Simulation summary

Within r2SCAN+rVV10, Zr substituting for W in free-standing monolayer 2H-WS2 is found to have a most stable charge state for EF at midgap of -1 e. Within HSE06, Ta_Mo–H_ad defect pair in a free-standing trigonal-prismatic (2H) MoS2 monolayer is found to have a most stable charge state for EF at midgap of 0.00 e and a single stable charge state of 0.00 e. O on Se's site in free-standing monolayer 2H-WSe2 was studied in rev-vdW-DF2, where its most stable charge state for EF at midgap equals 0.00 e.